## SnC2O4 (C2/c), holes
HSE06+SOC results
Seebeck coefficient at 300 K (doping 1e+18 per cm³): 756 μV/K
Seebeck coefficient at 300 K (doping 1e+19 per cm³): 557 μV/K
Seebeck coefficient at 300 K (doping 1e+20 per cm³): 359 μV/K
Seebeck coefficient at 300 K (doping 1e+21 per cm³): 162 μV/K

## monoclinic CuScAs2O7 (C2), holes
r2SCAN+SOC results
remark: The undoped crystal's own electrons and holes change the coefficient by 10 μV/K or more up to 10¹⁹ per cm³ at 600 K and up to 10²⁰ at 900 K, and the second set's often at heavier doping and lower temperature too. Those values, of which some even have their sign reversed, hang on the gap, and on giving electrons and holes the same relaxation time. r2SCAN usually makes a gap too narrow. HSE06 gives these bands a gap of 2.11 eV; The holes are so heavy that they may hop rather than move in bands, which the calculation assumes
Seebeck coefficient at 300 K (doping 1e+18 per cm³): 760 μV/K
Seebeck coefficient at 300 K (doping 1e+19 per cm³): 562 μV/K
Seebeck coefficient at 300 K (doping 1e+20 per cm³): 364 μV/K
Seebeck coefficient at 300 K (doping 1e+21 per cm³): 167 μV/K

## SnSO4 (Pnma)
r2SCAN+rVV10 results
mean on site force constant (Sn): 114 N/m
mean on site force constant (S): 1177 N/m
mean on site force constant (O): 343 N/m

## RbDy2CuSe4 (Cmcm)
r2SCAN+rVV10 results
rms displacement along one axis at 298 K (Rb): 0.121 Å
rms displacement along one axis at 298 K (Dy): 0.092 Å
rms displacement along one axis at 298 K (Cu): 0.119 Å
rms displacement along one axis at 298 K (Se): 0.096 Å

## CoNi7 (P-6m2)
r2SCAN meta-GGA results
mean phonon frequency (Co): 201 cm-1
mean phonon frequency (Ni): 196 cm-1

## trigonal Pb2(BO3)Br (P321), at 300 K
r2SCAN meta-GGA results
lattice thermal conductivity (a): 1.1 W/(m K)
lattice thermal conductivity (b): 1.1 W/(m K)
lattice thermal conductivity (c): 0.54 W/(m K)

## monoclinic BaSn2O3 (C2/c)
r2SCAN meta-GGA results
highest mode slope: -0.7 cm-1/GPa
highest mode Gruneisen parameter: -0.05
least Gruneisen parameter of modes from 50 cm-1: -0.05
bulk modulus: 42 GPa

## triclinic CuTa2F12 (P-1)
r2SCAN+rVV10 results
mean phonon frequency (Cu): 215 cm-1
mean phonon frequency (Ta): 177 cm-1
mean phonon frequency (F): 324 cm-1

## monoclinic Ba2LaNbO6 (C2/m), free carriers (electrons)
HSE06+SOC results
highest power factor over relaxation time (300 K): 17 ×10¹⁰ W/(m K² s)
highest power factor over relaxation time (600 K): 50 ×10¹⁰ W/(m K² s)
highest power factor over relaxation time (900 K): 80 ×10¹⁰ W/(m K² s)

## Ca2MgO3 (P-3m1)
r2SCAN meta-GGA results
electron Frohlich coupling: 2.54
electron polaron binding: 196 meV
electron polaron mass: 1.2 m_e
hole Frohlich coupling: 3.49
hole polaron binding: 272 meV
hole polaron mass: 3.2 m_e

## monoclinic BiSbTe3 (P21/m), holes
r2SCAN+SOC results
remark: The undoped crystal's own electrons and holes change the coefficient by 10 μV/K or more up to 10¹⁸ per cm³ at 300 K, up to 10²⁰ at 600 K and up to 10²⁰ at 900 K, and the second set's often at heavier doping and lower temperature too. Those values, of which some even have their sign reversed, hang on the gap, and on giving electrons and holes the same relaxation time. r2SCAN usually makes a gap too narrow. HSE06 gives these bands a gap of 0.33 eV
Seebeck coefficient at 300 K (doping 1e+18 per cm³): 359 μV/K
Seebeck coefficient at 300 K (doping 1e+19 per cm³): 377 μV/K
Seebeck coefficient at 300 K (doping 1e+20 per cm³): 204 μV/K
Seebeck coefficient at 300 K (doping 1e+21 per cm³): 56 μV/K

## hexagonal Ba5(PO4)3Br (barium bromophosphate) (P63/m), at 300 K
r2SCAN meta-GGA results
lattice thermal conductivity: 1.1 W/(m K)
isotopically pure lattice thermal conductivity: 1.1 W/(m K)
lattice thermal conductivity in 100 nm grains: 0.90 W/(m K)
lattice thermal diffusivity: 0.59 mm²/s
isochoric heat capacity: 1.79 MJ/(m³ K)
heat capacity weighted anharmonic linewidth percent of frequency: 5.1

## Pb3ZrTi2O9 (Cm)
r2SCAN meta-GGA results
band edge's slope at 300 K (conduction edge at a fixed lattice): -0.13 meV/K
band edge's zero point shift (conduction edge at a fixed lattice): -172 meV
band edge's shift at 300 K (conduction edge at a fixed lattice): -193 meV

## tetragonal Hf3Ge2 (P4/mbm)
r2SCAN meta-GGA results
superconducting gap: 0.12 meV
London penetration depth: 70 nm
coherence length: 410 nm
Sommerfeld coefficient with phonon enhancement: 11 mJ/(K² mol of formula units)
states of both spins at Fermi level: 0.64 per eV per atom
plasma energy: 3.4 eV

## Ba7SrTi8O24 (I4mm), O 1s core level, reference: IrO2, in space group 136
r2SCAN meta-GGA results
binding energy from the valence band top: 527.77 eV
binding energy shift: -2.23 eV
initial state part of the shift: -3.32 eV
screening part of the shift: 1.08 eV

## LiNbO3-type zinc metastannate (R3c)
r2SCAN meta-GGA results
highest mode slope: 5.3 cm-1/GPa
highest mode Gruneisen parameter: 1.45
least Gruneisen parameter of modes from 50 cm-1: 0.56
bulk modulus: 193 GPa

## trigonal SiC (silicon carbide) (P3m1)
r2SCAN meta-GGA results
highest polar longitudinal frequency: 979 cm-1
observed: SiC (3C, F-43m): zone-centre LO phonon = 972.7 cm⁻¹ (single crystal, 298 K, zero-pressure value of fit to pressure-dependent data, Raman scattering)

## orthorhombic ScFeSi (Pnma)
r2SCAN meta-GGA results
rms displacement at 298 K (Sc, a): 0.072 Å
rms displacement at 298 K (Sc, b): 0.073 Å
rms displacement at 298 K (Sc, c): 0.071 Å
rms displacement at 298 K (Fe, a): 0.071 Å
rms displacement at 298 K (Fe, b): 0.078 Å
rms displacement at 298 K (Fe, c): 0.069 Å

## hexagonal AgAuIn2O4 (P-6m2), at 600 K
r2SCAN meta-GGA results
lattice thermal conductivity within one 100 nm grain (a): 5.5 W/(m K)
lattice thermal conductivity within one 100 nm grain (b): 5.5 W/(m K)
lattice thermal conductivity within one 100 nm grain (c): 5.6 W/(m K)

## α-quartz GeO2 (P3121), at 600 K
r2SCAN meta-GGA results
median speed (heat carriers along the best direction): 2.3 km/s
median lifetime (heat carriers along the best direction): 5.2 ps

## Rb2KInF6 (P21/c)
r2SCAN meta-GGA results
static dielectric constant: 7

## NbIrS4 (Pmn21), at 600 K
r2SCAN+rVV10 results
frequency below which heat is carried (50%): 59 cm-1
frequency below which heat is carried (90%): 139 cm-1

## monoclinic BaCr(PO4)2 (C2/m)
r2SCAN+U results
mean phonon frequency: 473 cm-1
Debye temperature of the mean phonon frequency: 908 K
widest phonon gap: 183 cm-1
zero point energy: 88.0 meV/atom
isochoric specific heat at 298 K: 0.523 J/(g K)

## tetragonal Hf2TiO6 (P42/mnm), holes
HSE06+SOC results
Seebeck coefficient at 900 K (doping 1e+18 per cm³): 722 μV/K
Seebeck coefficient at 900 K (doping 1e+19 per cm³): 523 μV/K
Seebeck coefficient at 900 K (doping 1e+20 per cm³): 327 μV/K
Seebeck coefficient at 900 K (doping 1e+21 per cm³): 148 μV/K